{"formula": "Mg4HgS5", "sg": "R3m", "xc": "DFT-r2SCAN", "calculated minimum direct energy gap [eV]": 1.72}
{"formula": "Mg5CdS6", "sg": "C2/m", "xc": "DFT-HSE06", "calculated minimum direct energy gap [eV]": 3.08, "calculated density [g/cc]": 3.27, "energy relative to the most stable decomposition products [meV atom⁻¹]": 35}